DFT results

At the perturbation theory (r2SCAN) level, lutetium aluminum carbide (LuAl₃C₃) (space group No. 194) shows an electronic permittivity, as AMSET was given it of 9.8.
According to perturbation theory (r2SCAN), Cs₂GeSe₃ (space group No. 12) has an electronic permittivity, as AMSET was given it of 4.0.
According to perturbation theory (r2SCAN), copper gallium aluminum selenide (Cu₂GaAlSe₄) (space group No. 82) has an electronic permittivity, as AMSET was given it of 8.1.
According to perturbation theory (r2SCAN), Ta2Ni3S8 (space group Pbam) has an electronic permittivity, as AMSET was given it of 12.5.
At the perturbation theory (r2SCAN) level, magnesium boride (MgB₄) (space group No. 62) (temperature: 900, bands: hse06, carriers: electrons, doping: 19) shows an electronic permittivity, as AMSET was given it of 10.5.
At the perturbation theory (r2SCAN) level, bismuth scandium sulfide (BiSc₃S₆) (space group No. 11) shows an electronic permittivity, as AMSET was given it of 9.3.
According to perturbation theory (r2SCAN), Cu₂HgSiTeS₃ (space group No. 8) has an electronic permittivity, as AMSET was given it of 9.6.
According to perturbation theory (r2SCAN), Pb₄SnTeS₄ (space group No. 160) has an electronic permittivity, as AMSET was given it of 18.4.
At the perturbation theory (r2SCAN) level, Mg2PN3 (space group Cmc21) shows an electronic permittivity, as AMSET was given it of 4.0.
According to perturbation theory (r2SCAN), CdSbP (space group No. 5) has an electronic permittivity, as AMSET was given it of 15.7.
According to perturbation theory (r2SCAN), Ba2ZnSe3 (space group Pnma) has an electronic permittivity, as AMSET was given it of 5.6.
According to perturbation theory (r2SCAN), chalcopyrite CuGaTe₂ (space group No. 122) has an electronic permittivity, as AMSET was given it of 11.7.
At the perturbation theory (r2SCAN) level, La2PdSe3 (space group Pnma) shows an electronic permittivity, as AMSET was given it of 11.1.
At the perturbation theory (r2SCAN) level, TeSe5 (space group C2) shows an electronic permittivity, as AMSET was given it of 12.8.
According to perturbation theory (r2SCAN), magnesium beryllium tin phosphide (MgBeSn₂P₄) (space group No. 82) has an electronic permittivity, as AMSET was given it of 9.2.
At the perturbation theory (r2SCAN) level, LaHBr₂ (space group No. 194) shows an electronic permittivity, as AMSET was given it of 4.1.